Calculations on NaCaAs (F-43m) (with the lattice vectors of NaCaP) with MN15 yield a calculated direct band gap of 3.652 eV.
Calculations on Fr2MoOI5 (I4mm) with HISS (remark: not the ground state) yield a volume of 44 Å^3/atom.
With SevenNet-l3i5 (machine-learned potential), we obtain for K2SrPb2Se4 (C2/m) (remark: without LO-TO splitting) a highest Γ-point phonon frequency of 173 cm⁻¹.
Calculations on In4AlAs5 (I-4) with DFT-PBEsol yield a bulk modulus B of 58 GPa.